With HSE06, we obtain for Ni₂Ge₃O₈ (C2/m) (remark: doubtful: two programs disagree under PBEsol) a calculated band gap of 4.1 eV.
With r2SCAN+D3(BJ), we obtain for ordered In₀.₅Ga₀.₅As₀.₂₅P₀.₇₅ (C2) a formation energy of -0.4 eV per atom.
With N12, we obtain for CdHg₆Se₅Te₂ (R3m) (remark: without LO-TO splitting) a highest zone-center phonon frequency of 181 cm⁻¹.
Calculations on PdAg₅ (Cmmm) with HSE06 yield a lowest optical phonon at the zone centre (negative if imaginary) of 96.38 cm⁻¹.
Calculations on K₂GaBiO₄ (P2/m) with HISS+SOC (remark: without LO-TO splitting) yield a highest zone-center phonon frequency of 537 cm⁻¹.
With EAM (force field), we obtain for AuCu₂ (C2/m) a volume of 14 Å³ per atom.
With r2SCAN, we obtain for RhCu₃ (Cmmm) a volume of 12 Å³ per atom.
Calculations on ordered AgInSe₀.₅S₁.₅ (C2) ((001) biaxial strain, ε = +0.5%) with HSE06 yield a lattice constant a of 12.99 Å, a lattice constant b of 5.975 Å, a lattice constant c of 5.971 Å, a density of 5.007 g/cm³, a mean distance to the nearest neighbour of 2.519 Å and a shortest distance from S to its first shell of neighbours of 2.483 Å.
With r2SCAN, we obtain for KLiCdO₂ (P3m1) a highest zone-centre vibration of the computed cell of 512.0 cm⁻¹.
Calculations on CaAl₃Ge (Cm) with LDA (remark: doubtful: it includes the strain energy of another functional's geometry) yield a formation energy of -0.3 eV per atom.
Calculations on InGa₂Al₃As₆ (P3m1) ((0001) biaxial strain, ε = +3%) with r2SCAN yield a lowest optical phonon at the zone centre (negative if imaginary) of 36.53 cm⁻¹.
Calculations on BaTiAs₂O₈ (C2/m) with r2SCAN+D3(BJ)-ATM yield a lowest optical phonon at the zone centre (negative if imaginary) of 55.80 cm⁻¹, a mean electronic relative permittivity of 3.540 and a long-wavelength refractive index (mean over directions) of 1.881.
Calculations on CoAlGe (P4/nmm) with LDA yield a net magnetic moment of 0.1 μB per atom.
With HSE06, we obtain for WCu5Al4 (P4/mmm) (remark: doubtful: it includes the strain energy of another functional's geometry) a formation energy of 0.0 eV per atom.
Calculations on RbAlBr₆ (P1) with r2SCAN yield a density of 3.120 g/cm³, a mean distance to the nearest neighbour of 2.491 Å, a lattice constant a of 6.395 Å, a lattice constant b of 6.843 Å, a lattice constant c of 7.439 Å and a mean distance from the Al site to its 4 nearest neighbours of 2.314 Å.
Calculations on CaNiRuSi₂ (I-4m2) with MACE-MPA-0 (machine-learned potential) yield an elastic constant C44 of 60.97 GPa, a Poisson's ratio (Hill average) of 0.278, a longitudinal speed of sound in a polycrystal of 5.929 km/s, a transverse speed of sound in a polycrystal of 3.288 km/s and an elastic Debye temperature of 430.2 K.